Within DFT-PBEsol, the band of the rock of AsH2 bonded to Si (one mode per cell) at the reacting site after the step AsH3(g) → AsH2* + H* (at the two atoms of one dimer (bare Si and bare Si)) on bare Si(001) slab with the (2×1) reconstruction (2.4 nm² cell) (remark: not checked against measurements; the product may have lower forms; rough, from few k-points) is found to have an integrated IR absorption intensity per cell, summed over both in-plane polarisations of 60 km/mol. Substitutional As on the O site in sinoite (Si₂ON₂) was studied in r2SCAN with HSE06 band edges (remark: this method missed its lab check), where its highest thermodynamically stable charge state equals 3 e and its minimum stable charge q_min equals -1 e. The reaction Si-C + CH3OH → Si-OCH3 + H-C of one molecule with one Si-C bond in hydrogenated amorphous silicon carbon nitride (SiCN:H) with 39 at.% H (model composition Si₃₆N₂₂C₂₈H₅₄) (at one 1.89 Å bond picked as typical, with the attacked Si bonded to 3 N and 1 C, and the leaving C to 2 H and 2 Si at angles of 107°, 110° and 115° to the bond, before the molecule comes) was studied in r2SCAN+rVV10 (remark: the glass is a bond-switching model), where its Bader charge on the attacked Si atom equals 3.00 e and its partial charge (Bader) on the leaving C equals -1.45 e. Within DFT-r2SCAN, a free-standing 1.1 nm thick (111) film of Rh (Fm-3m) (5 atomic layers, with 8 F atoms/nm² adsorbed in an ordered layer on the top face) is found to have a DOS at E_F per conductor atom of 1.36 states/(eV atom). Within r2SCAN-D4//ωB97X-D3(BJ), the ionizing electron–Co(CO)(NO)(N₂) collision in the gas phase that yields the Co(NO)(N₂) cation, a neutral CO fragment and 2 free electrons (remark: not checked against measurements) is found to have a thermodynamic threshold (T = 0 K) of 9.34 eV. Within DFT-r2SCAN, an O atom (bonded to 3 In and 1 Ga; 3.67 Å from the defect) at interstitial H (charge -1; as H on metal; nearest metals In at 1.8 Å, In at 1.9 Å, Ga at 2.8 Å, In at 3.4 Å and Ga at 3.5 Å) in In-Ga-Zn oxide (amorphous, 2:1:1 metal atomic ratio) (remark: such values missed their lab check; a learned potential made the glass; usually not the lowest form at this charge) is found to have a C_Q (e²qQ/h) of ¹⁷O of -3.55 MHz and a quadrupolar asymmetry of 0.02. AlB2-type ScB₂ (P6/mmm, #191) (r2SCAN structure) was studied in HSE06 + Boltzmann transport with a constant mean free path (remark: the same calculation in r2SCAN missed its lab check; a component's sign depends on the scattering that is assumed), where its low-field ordinary Hall constant at 295 K for a field applied along the a direction (positive if hole-like) equals 0.459 ×10⁻¹⁰ m³/C, its low-field ordinary Hall coeff. (295 K, B ∥ c, n-type negative) equals -1.08 ×10⁻¹⁰ m³/C and its ordinary ⟨R_H⟩ (295 K, B → 0, orientation average) equals -0.053 ×10⁻¹⁰ m³/C. Within rev-vdW-DF2, NH₂(a) → NH(a) + H(a) on HfN(100)-Hf/N (remark: the program warned about an electronic state) is found to have a N-H bond length in the transition state (breaking bond) of 1.61 Å, an imaginary frequency of the transition state (magnitude, rigid slab) of 1183 cm⁻¹, a q_Bader(ads) at the TS of -1.07 e and a ZPE correction to the forward barrier of -0.22 eV. w-GaN:Sc with Sc at 50% of cation sites ((0001) film at -3% biaxial strain, one quasi-random Ga24Sc24N48 cell) was studied in DFT-r2SCAN (remark: not checked against measurements), where its thickness-extensional coupling factor squared, k_t² equals 5.2 %. An O atom (bonded to 2 In and 2 Zn at 1.91 to 2.18 Å) in low-density amorphous InGaZnO₄ (4.75 g/cm³) (defect-free, quenched sample 7) was studied in HSE06 on r2SCAN geometries (remark: such values missed their lab check; a learned potential made the glass), where its C_Q (e²qQ/h) of ¹⁷O equals -3.70 MHz. Within transition-state theory on rev-vdW-DF2//r2SCAN+rVV10, the reaction [C2F3O2]* + HfCp(NMe2)3 → NMe2* + [C2F3O2]Hf(C5H5)(NMe2)2* (HfCp(NMe2)3 = (cyclopentadienyl)tris(dimethylamido)hafnium) at a full inhibitor layer of CF3COOH (bound by CF3COOH + OH* → C2O2F3* + H2O; 4.2 per nm²) on a-HfO₂ (6.7 OH/nm²) (1.19 nm² cell, gas at 10 Pa) (remark: not checked against measurements; an unconfirmed saddle; one patch of a glass that a learned potential made; with estimated vibrations) is found to have an Arrhenius activation energy at 250 °C, relative to the adsorbed state of 1.46 eV, a log10 of the forward rate constant from the adsorbed state (s⁻¹) at 250 °C of -3.4, a log10(k_rev/s⁻¹) at 250 °C of 3.8 and a log10 of the forward turnover frequency in s⁻¹ at 250 °C, neglecting the reverse reaction of -14.3. Within DFT-r2SCAN, substitutional As on the Si site in alpha-quartz SiO₂ (P3₂21, #154) (in its lowest form at each charge) (remark: not checked against measurements) is found to have a P_min (q = +1, E_F at VBM), lowest principal value of the elastic dipole tensor P_ij (P > 0 for expansion) of -2.5 eV, an intermediate principal value of the elastic dipole tensor (positive = expansive) for charge state +1, Fermi level at the VBM of -1.6 eV and a maximum eigenvalue of the elastic dipole tensor P_ij for q = +1 and E_F = E_VBM (positive = expansive) of -0.3 eV. Within HSE06 + Boltzmann transport with a constant relaxation time, In₉Ni₂K (P6/mmm, #191) (r2SCAN structure) (remark: the same calculation in r2SCAN missed its lab check on Hall coefficients for a constant mean free path; a component's sign depends on the scattering that is assumed) is found to have a low-field ordinary Hall constant at 295 K for a field applied along the a direction (positive if hole-like) of 4.13 ×10⁻¹⁰ m³/C, a low-field ordinary Hall coeff. (295 K, B ∥ c, n-type negative) of 5.27 ×10⁻¹⁰ m³/C and an ordinary ⟨R_H⟩ (295 K, B → 0, orientation average) of 4.51 ×10⁻¹⁰ m³/C. Within ωB97M(2)//PBE0-D3(BJ), the gas-phase reaction Zr(NEtMe)4 + NH3 → Zr(NH2)(NEtMe)3 + HNEtMe (remark: not checked against measurements; the barrier from the reactants' complex may be much higher) is found to have a single-step enthalpy barrier at 298 K from separated reactants of 15.1 kJ mol⁻¹. Within r2SCAN+rVV10//rev-vdW-DF2, PH₃ adsorption on Si-terminated MnP-type RhSi(011), axes ordered b < a < c (remark: the same calculation in rev-vdW-DF2 missed its lab check) is found to have an energy of adsorption (negative = exothermic) of -1.24 eV. gaseous CH2Ph⁻ (anion of: benzyl radical) was studied in ωB97M-V//ωB97X-D3(BJ), where its spin multiplicity of the lowest electronic state equals 1.